Simulation summary

SiO2(101) (α-cristobalite, 4.9 single silanols/nm²), band of the antisymmetric C-H stretch of CH2 bonded to two C (mixed with the antisymmetric C-H stretch of CH2 bonded to C and Si; one mode per cell) at the reacting site after the step O-H* + Si(nPr)Cl3 → O-Si(nPr)Cl2* + HCl, supercell cross-section 1.6 nm² | GGA-PBEsol (remark: the product may have lower forms) | bond length averaged over the stretching bonds: 1.106 angstrom
a-Al2O3 with 7.2 surface OH sites per nm², band of the O-H stretch of OH bonded to two Al (the 2nd highest in wavenumber of 3 such; one mode per cell), supercell cross-section 1.1 nm² | rev-vdW-DF2 (remark: one small patch, and a learned potential made the glass) | bond length averaged over the stretching bonds: 0.978 angstrom
Ge(100)-(2×1), with one OH and one H on each dimer, and every OH on the same side of the row, band of the antisymmetric C-H stretch of CH3 bonded to N (the 2nd highest in wavenumber of 3 such; one mode per cell) at the reacting site after the step O-H* + Hf(NEtMe)4 → O-Hf(NEtMe)3* + HNEtMe, 1.3 nm² cell | GGA-PBEsol (remark: the product may have lower forms) | bond length averaged over the stretching bonds: 1.107 angstrom
Si(001)-2×1 surface without adsorbates, band of the antisymmetric Si-Cl stretch of Cl bonded to Si (one mode per cell) at the reacting site after the step SiH2Cl2(g) → SiHCl2* + H* (at the two atoms of one dimer (bare Ge and bare Ge)), supercell cross-section 2.4 nm² | rev-vdW-DF2 (remark: the product may have lower forms) | bond length averaged over the stretching bonds: 2.068 angstrom
Si0.25Ge0.75(001)-2×1:H (termination intact outside the reaction site), band of the symmetric Si-H stretch of SiH3 bonded to Si (2 modes per cell) at the reacting site after the step Si2H6(g) → SiH3* + SiH3* (at the two atoms of one dimer (bare Si and bare Si)), supercell cross-section 2.5 nm² | GGA-PBEsol (remark: the product may have lower forms) | bond length averaged over the stretching bonds: 1.501 angstrom
(0001)-oriented β-Si3N4 with 6.0 NH2 and 6.0 NH surface species per nm², band of the antisymmetric N-H stretch of hydrogen-bonded NH2 bonded to two Si (one mode per cell) at the reacting site after the step N-MoCl4* + NH3 → N-MoCl3(NH2)* + HCl (earlier: MoCl5 binds at N-H and loses Cl as HCl; one surface proton had also moved), supercell cross-section 1.5 nm² | r2SCAN+rVV10 (remark: the product may have lower forms) | bond length averaged over the stretching bonds: 1.049 angstrom | k_∥ (Cartesian, interatomic, along the bond): 28.4 eV/Å² | H-bond length d(H···N): 1.95 angstrom
zinc-blende ZnS(110), with one H2S for each top Zn, a third of them split into SH and H, band of the S-H stretch of SH2 bonded to Zn (the 2nd highest in wavenumber of 6 such; 3 modes per cell), 1.2 nm² cell | GGA-PBEsol | bond length averaged over the stretching bonds: 1.388 angstrom
bare (0001)-oriented Ru, band of the N-N stretch of NH2 bonded to N and Ru (mixed with the skeletal bend at Ru bonded to N and 9 Ru; one mode per cell) at the reacting site after the step N2H4 → NHNH2* + H* (N2H4 dissociates at a bond to H), supercell cross-section 1.0 nm² | GGA-PBEsol (remark: the product may have lower forms) | bond length averaged over the stretching bonds: 1.439 angstrom
Mo(110), with half a layer of O in threefold hollows (2×1), band of the antisymmetric Mo-O stretch of O bonded to three Mo (the higher in wavenumber of 2 such; 8 modes per cell), supercell cross-section 1.1 nm² | r2SCAN+rVV10 | bond length averaged over the stretching bonds: 2.048 angstrom | k_∥ (Cartesian, interatomic, along the bond): 8.7 eV/Å²
AlN(10-10) surface with each top-layer Al capped by one NH2 and each top-layer N by one H, band of the N-H stretch of weakly hydrogen-bonded NH bonded to three Al (one mode per cell) at the reacting site after the step N-H* + HfCl4 → N-HfCl3* + HCl, supercell cross-section 0.9 nm² | HSE06-D3(BJ) (remark: the product may have lower forms) | bond length averaged over the stretching bonds: 1.024 angstrom
amorphous HfO2 with a surface F coverage of 6.7 nm⁻², band of the Hf-F stretch of F bonded to Hf (mixed with the antisymmetric Hf-O stretch of O bonded to three Hf; one mode per cell), supercell cross-section 1.2 nm² | r2SCAN+rVV10 (remark: one small patch, and a learned potential made the glass) | bond length averaged over the stretching bonds: 1.895 angstrom | k_∥ (Cartesian, interatomic, along the bond): 26.3 eV/Å² | contrib. of named motion to band: 69 %
a-InGaZnO4 with 6.9 surface OH sites per nm², band of the O-H stretch of hydrogen-bonded OH bonded to In and Zn (one mode per cell), supercell cross-section 1.2 nm² | r2SCAN+rVV10 (remark: one small patch, and a learned potential made the glass) | bond length averaged over the stretching bonds: 0.968 angstrom | k_∥ (Cartesian, interatomic, along the bond): 47.0 eV/Å² | H-bond length d(H···O): 2.14 angstrom
hydroxylated bixbyite In2O3(111), with 3.4 bridging OH per nm², band of the O-H stretch of OH bonded to three In (3 modes per cell) at the reacting site before the step O-H* + HfCl4 → O-HfCl3* + HCl, 1.8 nm² cell | r2SCAN+rVV10 | bond length averaged over the stretching bonds: 0.964 angstrom | k_∥ (Cartesian, interatomic, along the bond): 49.5 eV/Å²
H-passivated 4H-SiC(0001) with one H per top-layer Si atom, band of the Si-H stretch of SiH bonded to three C (5 modes per cell) at the reacting site before the step Si-H* + HfCl4 → Si-HfCl3* + HCl, supercell cross-section 1.0 nm² | rev-vdW-DF2 | bond length averaged over the stretching bonds: 1.502 angstrom
hydroxylated m-ZrO2(-111) surface at a bridging OH coverage of 4.5 nm⁻², band of the O-H stretch of weakly hydrogen-bonded OH bonded to two Zr (one mode per cell) at the reacting site after the step O-H* + HfCl4 → O-HfCl3* + HCl, supercell cross-section 1.3 nm² | GGA-PBEsol (remark: the product may have lower forms) | bond length averaged over the stretching bonds: 0.983 angstrom